{"formula": "Cu6SbAsSe8", "sg": "Amm2, #38", "case": "under biaxial strain of -0.75% in the (001) plane", "xc": "r²SCAN", "density of states within about 0.4 eV of the Fermi energy [states/eV per atom]": 0.331, "strain energy [meV atom⁻¹]": 0.620, "average in-plane stress (tensile positive) [GPa]": -0.556}
{"formula": "NaNiO2", "sg": "Cmcm, #63", "case": "FM ordering", "xc": "r²SCAN", "remark": "doubtful: the average over energy may be far from the value at the Fermi level itself, and can even change the other way", "density of states within about 0.4 eV of the Fermi energy [states/eV per atom]": 0.156}
{"formula": "Ga2SbB3As6", "sg": "P3m1, #156", "xc": "DFT-LDA", "density of states within about 0.4 eV of the Fermi energy [states/eV per atom]": 0.378}
{"formula": "CrFePtNi", "sg": "Pmm2, #25", "case": "under biaxial strain of -0.75% in the (100) plane", "xc": "GGA-PBEsol", "density of states within about 0.4 eV of the Fermi energy [states/eV per atom]": 0.950, "highest spin magnetic moment among all atomic sites [Bohr magnetons]": 2.414, "strain energy [meV atom⁻¹]": 2.097, "average in-plane stress (tensile positive) [GPa]": -3.699}
{"formula": "Be2Cr", "sg": "P63/mmc", "case": "-1.6% biaxial strain in the (10-10) plane", "xc": "GGA-PBEsol", "remark": "doubtful", "density of states within about 0.4 eV of the Fermi energy [states/eV per atom]": 0.373}
{"formula": "TaW3C2", "sg": "P63/mmc, #194", "case": "under 4 GPa pressure", "xc": "GGA-PBEsol", "density of states within about 0.4 eV of the Fermi energy [states/eV per atom]": 0.660}
{"formula": "CdMn2O3", "sg": "C2/m", "case": "spins ferromagnetic", "xc": "AM05", "density of states within about 0.4 eV of the Fermi energy [states/eV per atom]": 0.217, "spin polarization P close to the Fermi level [%]": 37.23, "highest spin magnetic moment among all atomic sites [Bohr magnetons]": 4.083}
{"formula": "Mn2HgS3", "sg": "Imm2, #44", "case": "FM ordering", "xc": "GGA-PBE", "density of states within about 0.4 eV of the Fermi energy [states/eV per atom]": 0.140, "spin polarization P close to the Fermi level [%]": -11.09, "highest spin magnetic moment among all atomic sites [Bohr magnetons]": 4.319}
{"formula": "HfTa3O8", "sg": "P4/mmm, #123", "xc": "r²SCAN", "remark": "doubtful", "density of states within about 0.4 eV of the Fermi energy [states/eV per atom]": 0.717}
{"formula": "Co3PtNi4Si4", "sg": "Pm, #6", "case": "shear strain of +1.2% between the [010] and [100] directions", "xc": "GGA-PBE", "remark": "doubtful", "density of states within about 0.4 eV of the Fermi energy [states/eV per atom]": 0.623}
{"formula": "ordered VW0.5Mo0.5S4", "sg": "Pmm2, #25", "case": "under biaxial strain of +1.5% in the (010) plane", "xc": "r²SCAN+rVV10", "remark": "doubtful", "density of states within about 0.4 eV of the Fermi energy [states/eV per atom]": 0.429}
{"formula": "Si3C2Ge", "sg": "Cm", "xc": "DFT-LDA", "density of states within about 0.4 eV of the Fermi energy [states/eV per atom]": 0.150}